{"formula": "(110)-oriented zinc-blende InSb surface", "sg": "F4̄3m, no. 216", "case": "11.5 Å film", "xc": "PET-MAD-S 1.6+D3(BJ) (machine-learned potential)", "specific surface energy [J/m2]": 0.58}
{"formula": "LaLuAl₂O₆", "sg": "Imm2, no. 44", "xc": "LAK", "conduction-band effective mass [m_e]": 0.85}
{"formula": "Au₂Bi", "sg": "Fd3̄m, no. 227", "xc": "PBE+D3", "remark": "doubtful", "average DOS within approximately ±0.4 eV of the Fermi level [states/eV per atom]": 0.228}
{"formula": "CoAl₃", "sg": "Pm3̄m, no. 221", "xc": "DFT (r2SCAN)", "average DOS within approximately ±0.2 eV of the Fermi level [states/eV per atom]": 0.331}
{"formula": "HfZrS₂Te₂", "sg": "Pm, no. 6", "case": "atomically thin sheet, 1 layer", "xc": "rev-vdW-DF2", "remark": "doubtful", "average DOS within approximately ±0.2 eV of the Fermi level [states/eV per atom]": 0.203}
{"formula": "Hf₂SnS₆", "sg": "C2/m, no. 12", "xc": "PBE+D3(BJ)", "reciprocal of the direction-averaged inverse hole effective mass [m_e]": 0.651}
{"formula": "willemite-II Si₃N₄", "sg": "I4̄3d, no. 220", "case": "neutral N interstitial, 28-atom cell", "xc": "DFT (PBEsol)", "total magnetization of the cell [μ_B]": 1, "highest spin moment of any atom [μ_B]": 0.322}
{"formula": "(112̄0)-oriented InBNP surface", "sg": "R3m, no. 160", "case": "8.5 Å film", "xc": "hybrid DFT (HSE06)", "calculated band gap [eV]": 0.90}
{"formula": "GeSb₂SeTe₃", "sg": "R3m, no. 160", "case": "atomically thin sheet, 1 layer", "xc": "rev-vdW-DF2", "remark": "doubtful", "ionization potential [eV]": 4.61}
{"formula": "(110)-oriented Cu₃Zn surface", "sg": "Pmmm, no. 47", "case": "4.2 Å film", "xc": "MACE-MPA-0 (machine-learned potential)", "specific surface energy [J/m2]": 1.02}
{"formula": "(001)-oriented rock-salt MgSe surface", "case": "16.3 Å film", "xc": "PW91", "remark": "doubtful: it includes the strain energy of another functional's geometry", "specific surface energy [J/m2]": 0.35}
{"formula": "2H-SnS₂", "sg": "P3̄m1, no. 164", "case": "Cl incorporated on the S sublattice, under +1.6% of biaxial strain in the (0001) plane, 1 in 18", "xc": "PET-MAD-S 1.6+D3(BJ) (machine-learned potential)", "substitutional energy [eV]": -0.94}